t-hafnium oxide, substitutional aluminum on the hafnium site (AlHf); DD-RSH-CAM (remark: this method missed its lab check); maximum stable charge state, q_max 1 e; lowest value of q among the stable charge states -1 e
alpha-quartz silica, complex formed by an oxygen-site vacancy and an oxygen-site vacancy (VO–VO), charge +1, spin 1/2, about C1 symmetry, nucleus: O with 2 Si at 1.61 to 1.64 Å, 3.35 Å from the atom with the most spin; HSE (remark: this charge is never the stable one); atomic p spin population ρp (PAW sphere) 0.019 electrons